First-principles data

| compound | symmetry | case | theory | remark | top zone-centre optical mode [cm-1] |
|---|---|---|---|---|---|
| MoC | Cmcm | on the lattice of MoB | DFT (r2SCAN) | without LO-TO splitting | 640 |
| TiGe2C3 | P63mc | - | DFT (r2SCAN) | without LO-TO splitting | 771 |